Formula, Functional, Remark, "Migration barrier on the upper terrace, by hopping [eV]", Step-edge diffusion barrier (hopping along the step's foot) [eV], "Step-descent barrier by hopping, from the upper step edge [eV]", ESB for a descending hop (descent transition state relative to terrace transition state) [eV], "Push-out barrier for step descent, from the upper edge [eV]", "ES barrier for descent by exchange, E_saddle(step) − E_saddle(terrace) [eV]"
"single Cu adatom at an A-type step on Cu(111) with 50% Ti in the edge row, at every other site", PBEsol, the same calculation in r2SCAN+rVV10 missed its lab check on barriers; the added element's arrangement is assumed, 0.048, 0.426, 0.510, 0.235, 0.147, -0.128
lone Ti adatom at a step of Mo(110) whose edge runs along a close-packed row, RPBE, the same calculation in r2SCAN+rVV10 missed its lab check on barriers, 0.336, 0.450, 1.249, 1.242, 0.817, 0.810
"a single Ir adatom at an A step (with a square microfacet), with In in every second site of its edge, of Ir(111)", r2SCAN+rVV10, "this method missed its lab check on barriers; the adatom is metastable, as it's lower once it enters or rearranges the surface; the added element's arrangement is assumed", 0.407, 1.242, 1.049, 0.538, 0.105, -0.406
one adsorbed Rh atom at a B-type step (triangular microfacet) of Rh(111) with an alternating Rh–Ni step edge, r2SCAN+rVV10, this method missed its lab check on barriers; functionals disagree on its spin; the slab's magnetism may be an artefact; the added element's arrangement is assumed, 0.205, 0.562, 0.708, 0.475, 0.097, -0.136